Sr2SnI6 in R-3m, In substituting for Sn, 1 in 4; r²SCAN+D3(BJ)-ATM (remark: doubtful: the moment doesn't fit the electron count, so bands are partly filled on this k-mesh); net spin moment of the cell 0.778 μB; largest spin moment on one atom 0.281 μB
rhombohedral B2PSb in R3m, neutral F interstitial (F_i), 32-atom simulation cell; LDA (remark: doubtful: the moment doesn't fit the electron count, so bands are partly filled on this k-mesh); net spin moment of the cell 0.623 μB; largest spin moment on one atom 0.095 μB
monoclinic Cs2AgCl7 (cesium silver chloride) in C2/m, neutral Cl vacancy (V_Cl) (2-fold site), 30-atom simulation cell; r²SCAN+D3(BJ); net spin moment of the cell 1 μB; largest spin moment on one atom 0.266 μB
fergusonite calcium molybdenum oxide, Sc-for-Mo substitution (Sc_Mo), site fraction 1/4; PBEsol; net spin moment of the cell 3 μB; largest spin moment on one atom 0.497 μB
copper monoiodide, neutral I vacancy (V_I) in a sheet, 36-atom simulation cell; optPBE-vdW (remark: doubtful: the moment doesn't fit the electron count, so bands are partly filled on this k-mesh); net spin moment of the cell 0.547 μB; largest spin moment on one atom 0.052 μB
tetragonal silicon(IV) sulfide in I-42d, Rh-for-Si substitution (Rh_Si), site fraction 1/8; r²SCAN; net spin moment of the cell 0.999 μB; largest spin moment on one atom 0.491 μB
orthorhombic Rb2LiAsO4 in Cmc21, N-for-O substitution (N_O) (site 3 of 3), site fraction 1/24; r²SCAN (remark: doubtful: the cell isn't fully relaxed); net spin moment of the cell 1 μB; largest spin moment on one atom 0.638 μB
hexagonal RbLiCrO4 (rubidium lithium chromium oxide) in P63, F-for-O substitution (F_O) (5-fold site), site fraction 1/24; r²SCAN+rVV10; net spin moment of the cell 1 μB; largest spin moment on one atom 0.827 μB
zinc orthosilicate-V, B-for-Si substitution (B_Si), site fraction 1/4; DD-r²SCANH (remark: doubtful); net spin moment of the cell 1 μB
Sc2TaNbO8 in C2, N substituting for O (site 4 of 4), 1 in 32; MS-B86bl; net spin moment of the cell 1 μB; largest spin moment on one atom 0.518 μB
HfGeSiN4 in I212121, neutral Ge vacancy, 28-atom cell; PBEsol (remark: doubtful: the cell, or its vacuum, may be too small for this result); net spin moment of the cell 1.99 μB; largest spin moment on one atom 0.362 μB
pyrite-type GeN2 in Pa-3, Rh substituting for Ge, 1 in 16; PBEsol (remark: doubtful: the moment doesn't fit the electron count, so bands are partly filled on this k-mesh); net spin moment of the cell 0.601 μB; largest spin moment on one atom 0.176 μB
orthorhombic NbCl2I2 in Immm, neutral I vacancy (V_I) (site 2 of 2), 40-atom simulation cell; HLE17; net spin moment of the cell 1 μB; largest spin moment on one atom 0.312 μB
rhombohedral bismuth iron oxide in R3c, Sb-for-Fe substitution (Sb_Fe), site fraction 1/8; N12 (remark: doubtful: the moment doesn't fit the electron count, so bands are partly filled on this k-mesh); net spin moment of the cell 3.632 μB; largest spin moment on one atom 3.533 μB
HfTiV2Se8, neutral Hf-on-V antisite in a sheet, 36-atom cell; HISS (remark: doubtful); net spin moment of the cell 7.49 μB; largest spin moment on one atom 1.766 μB
tetragonal Cs2MoF5 (cesium molybdenum fluoride) in P4/mmm, neutral F vacancy (V_F) (6-fold site), 32-atom simulation cell; PBEsol; net spin moment of the cell 1 μB; largest spin moment on one atom 2.352 μB